Computed values

[r2SCAN] tetragonal BaCaCu4O4 (I-4m2) (remark: doubtful: the cell and its end members may not have kept one structure): excess enthalpy over a mechanical mixture of I41/amd CaCu2O2 and I41/amd BaCu2O2 = 29.03 meV atom⁻¹